{"formula": "OH-terminated amorphous InGaZnO4 (6.9 OH nm⁻²)", "case": "adsorbed product of the step O-H* + SiMe3(NMe2) → O-SiMe3* + HNMe2, surface coverage 0.86 nm⁻²", "xc": "r²SCAN on r²SCAN+rVV10 geometries", "remark": "one small patch, and a learned potential made the glass; the surface is metastable, as it has a lower form; the product may have lower forms", "change in vacuum level on adsorption (after minus before) [eV]": 0.09}
{"formula": "OH-terminated amorphous SiO2 (4.1 OH nm⁻²)", "case": "intact adsorbed HfCp2Me2, surface coverage 0.69 nm⁻²", "xc": "r²SCAN on r²SCAN+rVV10 geometries", "remark": "one small patch, and a learned potential made the glass; the surface is metastable, as it has a lower form", "change in vacuum level on adsorption (after minus before) [eV]": -0.23}
{"formula": "clean monoclinic HfO2(001) surface", "case": "intact adsorbed EtOH, surface coverage 0.95 nm⁻²", "xc": "r²SCAN on r²SCAN+rVV10 geometries", "remark": "the surface is metastable, as it has a lower form; at best metastable, as a reacted form is lower", "change in vacuum level on adsorption (after minus before) [eV]": -0.90}
{"formula": "(0001)-oriented β-Si3N4 with surface concentrations of 6.0 × 10¹⁴ NH2/cm² and 6.0 × 10¹⁴ NH/cm²", "case": "adsorbed product of the step N-H* + N-Hf(NH2)3* → (N)2Hf(NH2)2* + NH3 (earlier: HfCl4 binds at N-H and loses Cl as HCl, then NH3 replaces the grafted group's Cl with NH2, releasing HCl (three times)), surface coverage 0.67 nm⁻²", "xc": "r²SCAN on r²SCAN+rVV10 geometries", "remark": "the product may have lower forms", "change in vacuum level on adsorption (after minus before) [eV]": 0.24}
{"formula": "clean Si(100)-p(2×2) surface with asymmetric dimers", "case": "intact adsorbed AlMeCl2, surface coverage 0.85 nm⁻²", "xc": "r²SCAN on r²SCAN+rVV10 geometries", "remark": "at best metastable, as a reacted form is lower", "change in vacuum level on adsorption (after minus before) [eV]": -0.45}
{"formula": "hydroxylated (-111) surface of monoclinic ZrO2 with 4.5 bridging OH groups per nm²", "case": "reacted HF (split into F (on Zr) and H (on O)), surface coverage 0.75 nm⁻²", "xc": "r²SCAN on r²SCAN+rVV10 geometries", "remark": "other products may be lower", "change in vacuum level on adsorption (after minus before) [eV]": 0.09}
{"formula": "Ge(100)-(2×1), with one OH and one H on each dimer, and every OH on the same side of the row", "case": "adsorbed product of the step O-H* + SiMe3(NMe2) → O-SiMe3* + HNMe2, coverage 0.78 per nm²", "xc": "r²SCAN on r²SCAN+rVV10 geometries", "remark": "the product may have lower forms", "change in vacuum level on adsorption (after minus before) [eV]": -0.08}
{"formula": "Al2O3(0001) (α phase, clean surface)", "case": "intact adsorbed hexafluorobutadiene, surface coverage 0.73 nm⁻²", "xc": "r²SCAN on r²SCAN+rVV10 geometries", "change in vacuum level on adsorption (after minus before) [eV]": 0.85}
{"formula": "(10-10) surface of AlN with one NH2 group bound to each outermost aluminum atom and one hydrogen atom to each outermost nitrogen atom", "case": "adsorbed product of the step N-H* + Hf(NEtMe)4 → N-Hf(NEtMe)3* + HNEtMe, surface coverage 1.08 nm⁻²", "xc": "r²SCAN on r²SCAN+rVV10 geometries", "remark": "the product may have lower forms", "change in vacuum level on adsorption (after minus before) [eV]": 0.57}